Simulation summary

Formula, Symmetry, Theory, Linear dichroism of the O K edge [Mb], Depth of the O K edge's first peak under the conduction band by the Bethe-Salpeter equation [eV]
AlNOF4, "Pc, no. 7", BSE on r²SCAN, 15.15, 6.7